DFT results

## anatase TiO2 (I41/amd), (110) surface, 5.3 Å film
LAK results
ionisation energy: 7.61 eV
observed: TiO2 (anatase, I41/amd): ionisation energy 7.3 eV (valence band maximum relative to vacuum)

## Mg2ZnO3 (0 1 0) (#65), 19.1 Å thin film
DFT (r2SCAN) results
surface energy σ: 0.97 J/m^2

## Ti3WZn2 (#123), Ga-for-Zn substitution, 1 in every 8 substituted
PET-MAD-S 1.6 (machine-learned potential) results
energy of substitution: -0.61 eV

## Fe2B3 (#194), Ni-for-Fe substitution, 25% Ni doping
hybrid DFT (HSE06) results
density of states N(E) averaged over approximately EF ± 0.4 eV: 0.208 states/eV per atom

## Zr3AlC2 MAX phase, In-for-Zr substitution (6-fold site), 1 in every 18 substituted
hybrid DFT (HSE06) results
density of states N(E) averaged over approximately EF ± 0.4 eV: 0.232 states/eV per atom

## HfPtPdCu (I-4m2), (100) surface, 4.0 Å film
DFT-PBEsol results
density of states N(E) averaged over approximately EF ± 0.2 eV: 0.802 states/eV per atom

## Sr2MnO3Cl (1 0 0) (#129), 7.7 Å thin film
PBEsol+DMFT results
largest local d moment surviving at long times in the paramagnet: 3.899 μB
maximum short-time (τ = 0) d-shell moment: 3.986 μB

## FeSi2 (P4/mmm), Pt substituting for Si, 1 in 16
MS-PBEl results
remark: doubtful: it includes the strain energy of another functional's geometry
energy of substitution: 0.07 eV

## Sn2Se3Te (Pm), Sb substituting for Sn (next to 5 Se and 1 Te), 1 in 8
rVV10 results
remark: doubtful: it relaxed to a cell whose proportions differ from the given one's by over 8%
density of states N(E) averaged over approximately EF ± 0.4 eV: 0.459 states/eV per atom

## Mg3HgTeSe3 (R3m)
PBEsol+D3 results
hole effective mass (harmonic mean over directions): 0.317 mₑ
excess enthalpy over a mechanical mixture of P-43m Mg3HgTe4 and P-43m Mg3HgSe4: 11.21 meV atom⁻¹

## Cs4CrS4 (#121)
hybrid DFT (HSE06) results
calculated band gap Eg: 2.34 eV

## Au7CuIn2Sb2 (#12), neutral antisite Au on the In sublattice, supercell size: 24 atoms
DFT-PBEsol results
density of states N(E) averaged over approximately EF ± 0.4 eV: 0.403 states/eV per atom

## MnNi2, (001) film, about 11 Å thick ({100} on the underlying cubic axes), with Pd for the outermost Mn
DFT-PBEsol results
magnetic moment per atom: 0.92 μ_B/atom

## Zr3Ti2TaN6 (#12)
PET-OMAD-S (machine-learned potential) results
formation energy per atom: -1.82 eV atom⁻¹

## Hf2Ti2NiPd (#31)
r²SCAN+rVV10 results
formation energy per atom: -0.36 eV atom⁻¹

## La3NiAl5 (P31m), Ge substituting for Al (9-fold site), 1 in 15
hybrid DFT (HSE06) results
remark: doubtful: it includes the strain energy of another functional's geometry
energy of substitution: -1.00 eV

## LaNiSi2 (11-20) (#166), 3.9 Å thin film
hybrid DFT (HSE06) results
calculated band gap Eg: 0.00 eV

## ordered Zr0.5Ti0.5SeTe (#10), two-dimensional crystal, number of layers: 2
r²SCAN+D3(BJ) results
cleaving energy: 0.40 J/m^2

## Cs2PtHgBr6 (I4/mmm)
hybrid DFT (HSE06) results
calculated band gap Eg: 2.01 eV

## V5Cr (10-10) (#194), 4.3 Å thin film
DFT (LDA) results
work function φ: 3.87 eV

## Ti4VN4 (0 0 1) (#87), 6.3 Å thin film
r²SCAN+D3(BJ) results
magnetic moment per atom: 0.13 μ_B/atom

## Hf4PtSe6Te4 (#156), neutral antisite Pt on the Se sublattice (site 4 of 6), supercell size: 45 atoms
r²SCAN+D3(BJ) results
remark: doubtful: the average over energy may be far from the value at the Fermi level itself, and can even change the other way
density of states N(E) averaged over approximately EF ± 0.4 eV: 0.144 states/eV per atom

## ScCoPdZn (F-43m), neutral Sc-on-Zn antisite, 32-atom cell, from the pure elements
hybrid DFT (HSE06) results
remark: doubtful: it includes the strain energy of another functional's geometry
defect formation energy: 0.23 eV

## Ga2Se2Te (I41md), Al substituting for Ga, 12.5% Al
DFT (LDA) results
calculated widest band gap in the vicinity of the Fermi level: 1.566 eV
calculated energy gap between occupied and unoccupied states: 1.566 eV